Formula & Symmetry & System & Functional & Ionization energy [eV] \\
\hline
4H-Ge & P63/mmc & (0001) surface, 6.6 Å film, hydrogen-capped & HSE06 & 5.0 \\